Q: What does DFT-r2SCAN give for Lu on Hf's site next to interstitial F in monoclinic HfO2 in P21/c (charge -2, atom: Lu with 7 O at 2.17 to 2.41 Å and 1 F at 2.44 Å, part of the defect)?
A: The Bader charge of Lu (ground state) is 2.22 e.